First-principles data

Formula; Symmetry; Method; Closest Ga–Ga contact distance [Å]; NN Ga–Sn separation [Å]; NN Y–Sn separation [Å]; NN Y–Ga separation [Å]
Y3Ga2Sn2; Immm; r2SCAN; 2.38; 2.66; 3.10; 3.13